Simulation summary

TASK predicts that the Ge interstitial near the interface between HfO₂/SiO₂ and Si₀.₇₅Ge₀.₂₅(001) strained to Si (1.4 Å into the amorphous SiO2 from interface 4, the lower (001) face of Si0.75Ge0.25 against SiO2, bonded to 3 O at charge +2, bonded to 1 H + 1 O + 2 Si at charge 0) (remark: one site in one model; one charge is only metastable; the defect moves or rebonds away from this site; not converged with the cell's size; the same calculation in HSE06 missed its lab check) has a thermodynamic charge-state transition energy (+2/0) from the valence band top of Si₀.₇₅Ge₀.₂₅ of -1.35 eV.
r2SCAN predicts that As on Si's site with added H near the interface of SiO2 on Si0.75Ge0.25(001) strained to Si (3.5 Å into the Si0.75Ge0.25 from interface 1) (remark: one site in one model; one charge is only metastable; the passivant doesn't stay bonded at the defect; its depth differs with its charge; the same calculation in HSE06 missed its lab check) has a thermodynamic charge-state transition energy (+1/0) from the valence band top of Si₀.₇₅Ge₀.₂₅ of -0.27 eV.
r2SCAN predicts that S on Si's site near the interface of pseudomorphic Si0.75Ge0.25 on Si(001) (2.1 Å into the Si from interface 1, at a site bonded to 4 Si) (remark: one site in one model; the same calculation in HSE06 missed its lab check) has a thermodynamic charge-state transition energy (+1/0) from the valence band top of Si₀.₇₅Ge₀.₂₅ of 0.39 eV.